Computed values

Q: What does r2SCAN + Landauer transport give for Cu-for-Si substitution at the (101) twin boundary of MnP-structure NiSi (1.98 solutes per nm² of boundary) (remark: this method missed its lab check on pure metals' clean boundaries; a lower structure may exist; may not be converged)?
A: The excess specific resistance relative to the clean boundary is 0.73 fΩ m², the areal resistance is 2.41 fΩ m², the mean electron reflection probability is 60.1 % and the Landauer conductance divided by cross-sectional area is 0.2494 ×10¹⁵ S/m².

Q: What does r2SCAN on r2SCAN+rVV10 geometries give for an N atom (in a molecule with no bond to the surface; bonded to 2 C and Si; accepting an H bond from O) of intact adsorbed trimethyl(pyrrolidino)silane on hydroxylated α-Al2O3(0001) surface with 15.3 bridging OH groups per nm² (coverage 0.73 × 10¹⁴ cm⁻²)?
A: The ground-state partial charge on N from Bader analysis is -1.48 e, the Bader charge of N with the core hole (hole charge included) is -1.30 e and the ΔN_Bader of the adsorbate (core-hole state minus ground state, overestimates charge transfer) is 0.08.

Q: What does optB88-vdW//rev-vdW-DF2 give for the reaction Ru(acac)2(CO)2* → Ru(CH3C(O)CC(CH3)O)(acac)(CO)2* + H* on Al-terminated RuAl(100) precovered with 1.9 acac per nm² (1.61 nm² cell, acac: acetylacetonate) (remark: the same calculation in rev-vdW-DF2 missed its lab check on clean surfaces' barriers; any barrier to entering the layer is left out)?
A: The saddle-point energy with respect to the gaseous reactant is -3.64 eV.

Q: What does RPBE on r2SCAN+rVV10 geometries give for a shorted capacitor of wurtzite Al0.67Sc0.33N (0001) on Ti-ended TiN(111) and under W(110) (8 cation planes thick, ordered alloy with zigzag chains of the rarer cation, rock-salt TiN and bcc W strained to fit the film, abrupt single-domain model, polarized toward the top interface) (remark: the same calculation in HSE06 missed its lab check; the bottom electrode is strained by up to 5.6%)?
A: The electron Schottky barrier height with polarization pointing away from the interface is 0.60 eV, the electron injection barrier at the electrode to which the polarization points is 1.35 eV, the p-type Schottky barrier with polarisation pointing away from the interface is 2.43 eV and the hole Schottky barrier height with polarization pointing toward the interface is 1.68 eV.

Q: What does r2SCAN+rVV10//rev-vdW-DF2 give for SiH2Cl adsorbed on Cl-precovered (9.1 nm⁻²) Si-terminated NbSi2(10-12) (cell cross-section 1.53 nm^2) (remark: the same calculation in rev-vdW-DF2 missed its lab check on clean surfaces; the surface itself rearranges; the layer rearranges into a higher form than its reference, and a lower one may exist; an adsorbed state may be short-lived; the layer has a lower arrangement that the search missed; the search may have missed a lower arrangement of the layer; may include a further rebuilding of the surface)?
A: The ΔEf (vs. SiH4(g), HCl(g), H2(g)) is -0.76 eV and the change in E_ads with respect to the pristine surface (positive = less strongly bound) is 1.09 eV.

Task: estimate the LAK on r2SCAN geometries result for an O atom (bonded to 1 In and 3 Zn; 3.10 Å from the defect) at an O vacancy holding one H (charge -1; as H on metal; the missing O was bonded to 2 In and 2 Zn; nearest metals Zn at 1.8 Å, In at 1.8 Å, Zn at 2.3 Å, In at 2.3 Å and Zn at 3.3 Å) in amorphous In-Zn oxide (In:Zn = 2:1) (remark: such values missed their lab check; a learned potential made the glass; the structure isn't a minimum in HSE06; it may ionize in a larger cell; metals trap two of the electrons, and in HSE06 such forms are almost never as stable as charge +1; the sign means little, as η is near 1).
Answer: ¹⁷O quadrupole coupling constant (C_Q) -2.10 MHz

Task: estimate the r2SCAN+rVV10 result for zinc blende ZnO doped with La on 4.17% of cation sites, charge-compensated by cation vacancies on 2.08% of cation sites (fully relaxed Zn45La2O48 supercell, one special quasi-random structure) (remark: not checked against measurements).
Answer: lattice parameter a 4.558 angstrom

Q: What does DD-PBE0 on HSE06 geometries give for the La(Zr)–V(O) center in m-ZrO2 (charge 0, spin 1/2, on the O site with 3 Zr at a mean 2.09 Å, about C1 symmetry, nucleus: O with 4 Zr at 2.09 to 2.28 Å, 2.09 Å from the atom with the most spin)?
A: The isotropic hyperfine interaction with the oxygen-17 nucleus is -6.56 MHz, the electron–nuclear dipolar coupling constant T for ¹⁷O (A∥ = A_iso + 2T) is -1.51 MHz, the e²qQ/h for ¹⁷O is -0.78 MHz and the ∫(ρ↑ − ρ↓) dV over the atom's Voronoi cell is 0.010 electrons.

Q: What does r2SCAN with semicore states give for a Zn atom (bonded to 4 O at 1.90 to 2.10 Å) in amorphous In-Zn oxide (In:Zn = 1:5) (defect-free, quenched sample 3) (remark: such values missed their lab check; a learned potential made the glass)?
A: The ⁶⁷Zn NMR quadrupolar coupling parameter C_Q is 20.2 MHz.

Task: estimate the rev-vdW-DF2 result for the band of the antisymmetric C-H stretch of CH3 bonded to N (the lower in wavenumber of 2 such; 4 modes per cell) at the reacting site before the step N-Hf(NH2)(NMe2)2* + NH3 → N-Hf(NH2)2(NMe2)* + HNMe2 (earlier: Hf(NMe2)4 binds at N-H and loses NMe2 as HNMe2, then NH3 replaces the grafted group's NMe2 with NH2, releasing HNMe2) on (0001)-oriented β-Si3N4 with 6.0 NH2 and 6.0 NH surface species per nm² (supercell cross-section 1.5 nm²) (remark: not checked against measurements).
Answer: out-of-plane IR intensity per cell 120 km/mol

Q: What does r2SCAN meta-GGA give for Y(Cd) in zincblende CdTe (most stable geometry for each charge state) (remark: not checked against measurements)?
A: The principal value of the isotropic elastic dipole tensor, P, for q = +1 and EF = E_VBM (positive = expansive) is 4.9 eV.

Q: What does DD-PBE0 on HSE06 geometries give for C on N's site next to Mg on Al's site in wurtzite AlN in P63mc (charge -1, spin 1/2, about C3v symmetry, nucleus: Al with 3 N at 1.89 to 1.92 Å and 1 C at 1.91 Å, 1.91 Å from the atom with the most spin, mean of 3 alike) (remark: the isotropic part lacks core polarization)?
A: The a_iso(²⁷Al) is -28.9 MHz and the ²⁷Al anisotropic hyperfine constant b (A∥ = a + 2b) is 1.88 MHz.

Q: What does RPBE//rev-vdW-DF2 give for the cleavage of CH3CH2CH3* into CH3CH2CH2* and H* on Al/Cu-terminated η2-CuAl(001) (setting with b shortest and a longest) (remark: the reactant is unbound in this method, so this means little)?
A: The forward barrier Ea,fwd, referenced to the adsorbed reactant is 1.51 eV.

Task: estimate the r2SCAN meta-GGA result for a regular Ga atom (as a self-trapping site) near the interface of amorphous SiO2 on amorphous InGaZnO4 (2.0 Å into the amorphous InGaZnO4 from interface 1, at a site bonded to 4 O, Fermi level at the VBM of amorphous InGaZnO4) (remark: one site in one model; not checked against measurements).
Answer: relative formation energy at q = 0, referenced to the neutral site as built 0.00 eV

Q: What does TASK give for a C vacancy with added 3 H near the interface of SiO2 on the polar faces of 4H-SiC (3.8 Å into the 4H-SiC from interface 1, the Si face, (0001), of 4H-SiC against SiO2) (remark: one site in one model; shallow levels aren't counted)?
A: The most stable defect charge state at the valence-band edge of 4H-SiC is 1 e and the lowest-formation-energy charge state at the 4H-SiC conduction band minimum is -1 e.

Q: What does r2SCAN+rVV10 with HSE06 band edges give for Nb on Zn's site in MgZnSe2 in P-4m2 (an ordered alloy) (remark: less sure for a partly filled d or f shell; the host's gap may be too narrow)?
A: The ε(2+/1+) − Ev is 0.81 eV, the Ec − ε(2+/1+) is 2.13 eV, the ε(1+/0) − Ev is 2.48 eV and the Ec − ε(1+/0) is 0.47 eV.